{"compound": "Al₁₁O₁₅N", "space_group": "P1, No. 1", "method": "derived from HSE06, and from the study of self-trapping (r2SCAN, with the carrier's self-interaction removed), with any spin-orbit correction", "calculated separation of the self-trapped hole level from the CBM (any SOC correction included in the gap) [eV]": 3.35}
{"compound": "BaGa₂GeS₆", "space_group": "P1, No. 1", "method": "derived from HSE06, and from the study of self-trapping (r2SCAN, with the carrier's self-interaction removed), with any spin-orbit correction", "calculated separation of the self-trapped hole level from the CBM (any SOC correction included in the gap) [eV]": 2.69}
{"compound": "Mg2SeS", "space_group": "P-4m2", "method": "derived from HSE06, and from the study of self-trapping (r2SCAN, with the carrier's self-interaction removed), with any spin-orbit correction", "calculated separation of the self-trapped hole level from the CBM (any SOC correction included in the gap) [eV]": 2.90}
{"compound": "silver molybdenum oxide (Ag₂MoO₄)", "space_group": "P1̄, No. 2", "method": "derived from HSE06, and from the study of self-trapping (r2SCAN, with the carrier's self-interaction removed), with any spin-orbit correction", "calculated separation of the self-trapped hole level from the CBM (any SOC correction included in the gap) [eV]": 2.18}
{"compound": "Ba3Hf2O7", "space_group": "I4/mmm", "method": "derived from HSE06, and from the study of self-trapping (r2SCAN, with the carrier's self-interaction removed), with any spin-orbit correction", "calculated separation of the self-trapped hole level from the CBM (any SOC correction included in the gap) [eV]": 3.71}
{"compound": "Tl₃(CO₃)F", "space_group": "P6₃/m, No. 176", "method": "derived from HSE06, and from the study of self-trapping (r2SCAN+rVV10, with the carrier's self-interaction removed), with any spin-orbit correction", "calculated separation of the self-trapped hole level from the CBM (any SOC correction included in the gap) [eV]": 1.26}
{"compound": "barium zinc oxide (BaZn₂O₃)", "space_group": "Cmc2₁, No. 36", "method": "derived from HSE06, and from the study of self-trapping (r2SCAN, with the carrier's self-interaction removed), with any spin-orbit correction", "calculated separation of the self-trapped hole level from the CBM (any SOC correction included in the gap) [eV]": 2.81}
{"compound": "NaLuTi2O6", "space_group": "Pmc21", "method": "derived from HSE06, and from the study of self-trapping (r2SCAN, with the carrier's self-interaction removed), with any spin-orbit correction", "calculated separation of the self-trapped hole level from the CBM (any SOC correction included in the gap) [eV]": 2.83}